Q: What does vdW-DF-cx give for the (100) surface of FeB-type TiSi (Pnma) (6.5 Å film)?
A: The calculated band gap Eg is 0.00 eV.
Measurements on bulk TiSi (Pnma) find a band gap of 0 eV (metallic, no gap).

Q: What does optB88-vdW give for a nanosheet of BiVC2?
A: The calculated band gap Eg is 0.73 eV.